Computed values

At the transition-state theory on optB88-vdW//r2SCAN+rVV10 level, the reaction MoF6 → MoF5* + F* (opening one of the surface's Si-O bonds) on methyl-terminated amorphous SiO₂ with residual OH (2.8 Si-CH₃ and 1.4 OH per nm²), a model of SiOCH (at a gas pressure of 10 Pa, in a 1.45 nm² simulation cell) (remark: r2SCAN+rVV10 missed its lab check on sticking probabilities; one patch of a glass that a learned potential made; the product can fall back, so it assumes a further step that takes 1 s; the slab may have a lower form; with estimated vibrations) shows a log10(r_net / s⁻¹) per site at 150 °C, competing reactions neglected of -6.8, a log10(r_net / s⁻¹) per site at 250 °C, competing reactions neglected of -7.3, a log10(r_net / s⁻¹) per site at 350 °C, competing reactions neglected of -8.3 and a log10(r_net / s⁻¹) per site at 450 °C, competing reactions neglected of -9.1.